{"formula": "Sr3NiO", "sg": "Pm-3m", "xc": "PET-OMat-S (machine-learned potential)", "longitudinal wave velocity of the polycrystalline aggregate [km s⁻¹]": 3.267, "v_t (polycrystal) [km s⁻¹]": 1.367, "Debye temperature from elastic constants [K]": 154.1}
{"formula": "Gd2BiO2", "sg": "I4/mmm", "case": "+1.5% shear strain between [001] and [100]", "xc": "DFT-PBEsol", "magnetic moment [Bohr magnetons per atom]": 2.79}
{"formula": "Mn13Fe3", "sg": "Amm2", "case": "+2.4% biaxial strain in the (100) plane", "xc": "MEAM (force field)", "elastic strain energy [meV atom⁻¹]": 3.992, "mean in-plane stress (negative in compression) [GPa]": 1.885}
{"formula": "Ti3PtO", "sg": "Pm-3m", "xc": "optB88-vdW", "average DOS within approximately ±0.2 eV of the Fermi level [states/eV per atom]": 0.954, "degree of spin polarisation around E_F [%]": 15.10, "largest single-site spin moment (m_max) [μ_B]": 0.247}
{"formula": "Hf2Sn3S6Se4", "sg": "P3m1", "case": "at 1 GPa", "xc": "DFT (LDA)", "harmonic mean of the directional hole effective masses [m0]": 0.291}
{"formula": "C3H3BrN2O3", "sg": "P2_1/m", "case": "+1% biaxial strain in the (001) plane", "xc": "HISS", "electron effective mass m* [m0]": 4.22}
{"formula": "C18H10Br2O2S2", "sg": "P2_1/c", "xc": "r2SCAN+D3(BJ)-ATM", "atomic volume [Å3/atom]": 11.8}
{"formula": "zinc-blende CdSe", "sg": "F-43m", "xc": "mBEEF", "harmonic mean of the directional hole effective masses [m0]": 0.266, "observed": "CdSe (P63mc): hole mass = 0.6 m_e (density-of-states)"}